Computed values

| Formula | Symmetry | Functional | Result |
|---|---|---|---|
| O<sub>6</sub>Sn<sub>2</sub>Zr | R-3m | r2SCAN+rVV10 | mass density 6.57 g cm⁻³; signed distance to the hull of all other phases (positive above) 243 meV atom⁻¹; atomisation energy per atom 5.66 eV atom⁻¹ |
| Al<sub>2</sub>O<sub>5</sub>Ti<sub>3</sub> | C2/m | r2SCAN+U | mass density 4.30 g cm⁻³; signed distance to the hull of all other phases (positive above) 272 meV atom⁻¹; N(E<sub>F</sub>) 0.32 per eV per atom |
| Ba<sub>5</sub>C<sub>2</sub>F<sub>2</sub> | Cm | r²SCAN | mass density 3.80 g cm⁻³; atomisation energy per atom 4.41 eV atom⁻¹; N(E<sub>F</sub>) 0.543 per eV per atom |
| As<sub>6</sub>Ge<sub>3</sub>S | C2/m | r2SCAN+rVV10 | mass density 4.90 g cm⁻³; signed distance to the hull of all other phases (positive above) 23 meV atom⁻¹; atomisation energy per atom 3.45 eV atom⁻¹; N(E<sub>F</sub>) 0.00 per eV per atom |
| MoN<sub>4</sub>Sc<sub>4</sub> | Cmcm | r²SCAN | mass density 5.12 g cm⁻³; signed distance to the hull of all other phases (positive above) 68 meV atom⁻¹; atomisation energy per atom 6.41 eV atom⁻¹; N(E<sub>F</sub>) 0.16 per eV per atom |
| NbGe3 | P42/mnm | r²SCAN | mass density 6.32 g cm⁻³; signed distance to the hull of all other phases (positive above) 292 meV atom⁻¹; atomisation energy per atom 4.47 eV atom⁻¹; N(E<sub>F</sub>) 0.38 per eV per atom |
| LaNbO | Pmmn | r²SCAN | mass density 7.81 g cm⁻³; signed distance to the hull of all other phases (positive above) 90 meV atom⁻¹; atomisation energy per atom 6.36 eV atom⁻¹; N(E<sub>F</sub>) 0.70 per eV per atom |
| As<sub>6</sub>MoSn<sub>3</sub> | C2/m | r2SCAN+rVV10 | mass density 6.77 g cm⁻³; signed distance to the hull of all other phases (positive above) 83 meV atom⁻¹; atomisation energy per atom 3.54 eV atom⁻¹; N(E<sub>F</sub>) 0.35 per eV per atom |